Computed values

HSE run on ZrO2 in the tetragonal P42/nmc structure with Co replacing 6.25% of the cations, charge-balanced by vacancies on 3.12% of the O sites, σ = 0, single SQS configuration, Zr30Co2O62 (remark: not checked against measurements) finished: mean optical permittivity = 4.66